O-vacancy defect near the interface of an amorphous La2O3 film on amorphous HfO2, 5.4 Å deep in the a-HfO2 layer measured from interface 1, bonded to 3 Hf / HISS (remark: one site in one model; a metastable level in HSE06; the glass itself may hold the carrier; not converged with the cell's size; a lower structure may be missing; the same calculation in HSE06 missed its lab check) / (+2/+1) charge transition level above the VBM of amorphous La2O3 4.70 eV
V_O with added H near the a-La2O3/a-SiO2 interface, in the amorphous SiO2, 0.3 Å away from interface 1 / TASK (remark: one site in one model; a metastable level in HSE06; includes a wider rearrangement of the stack; its depth differs with its charge; the same calculation in HSE06 missed its lab check) / (0/-1) charge transition level above the VBM of amorphous La2O3 3.55 eV